DFT results

Ca2AgAl7 (P-4m2, tetragonal), lithium-for-silver substitution, 1 in 4 / HSE06 / substitution energy 0.23 eV
WB2 (R-3m, rhombohedral), titanium-for-tungsten substitution, 7.14% Ti / BLYP / density of states within about 0.4 eV of the Fermi level 0.284 states/eV per atom
Sc3Zr3MnSb2 (P-62m, hexagonal) / r2SCAN / density of states within about 0.4 eV of the Fermi level 0.843 states/eV per atom / spin polarisation near the Fermi level 33.78 % / largest spin moment on one atom 3.029 μB
Ba2Zn2O2SeTe (P3m1) / r2SCAN+D3(BJ)-ATM / formation energy -1.92 eV per atom
MnRhNiGa (F-43m), neutral Ga-on-Ni antisite, 32-atom cell, from the pure elements / PBEsol / formation energy 0.89 eV
CoCu5Al (100) (I4mm, tetragonal), 6.5 Å film / HSE06 / work function 4.16 eV
Rh5Zn4Si (110) (P4/mmm, tetragonal), 4.2 Å film / r2SCAN+SOC (remark: doubtful) / density of states within about 0.2 eV of the Fermi level 0.926 states/eV per atom
Hf6NiSe2 (P-62m), (10-10) surface, 19.0 Å film / HSE06 (remark: doubtful: it includes the strain energy of another functional's geometry) / surface energy 1.31 J/m²
LaTa2N4 (Cmcm, orthorhombic), neutral tantalum vacancy, 42-atom cell / optPBE-vdW / density of states within about 0.4 eV of the Fermi level 0.050 states/eV per atom
Ba4Ta2O9 (P63/m, hexagonal), bromine-for-oxygen substitution (4-fold site), 1 in 18 / PBEsol / net spin moment of the cell 1 μB
InAu2Sb (P4/mmm), (110) surface, 8.4 Å film / MS-B86bl (remark: doubtful) / work function 4.16 eV
VOF2 (Imm2, orthorhombic) / BEEF-vdW / magnetic moment 0.25 μB per atom
Mn3B2 (101) (P4/mbm, tetragonal), 5.1 Å film / HSE06 / density of states within about 0.2 eV of the Fermi level 0.223 states/eV per atom / spin polarisation near the Fermi level 18.49 % / largest spin moment on one atom 3.661 μB
Mg3AuAg2 (110) (P4/mmm, tetragonal), 9.3 Å film / mBEEF (remark: doubtful) / density of states within about 0.2 eV of the Fermi level 0.301 states/eV per atom
In4Se3S (P2/m, monoclinic) / vdW-DF2 / hole mass (harmonic mean over directions) 0.162 m_e
CuTi2O5 (C2/c, monoclinic), neutral interstitial titanium, 32-atom cell / r2SCAN+D3(BJ)-ATM / net spin moment of the cell 0.000 μB / largest spin moment on one atom 0.000 μB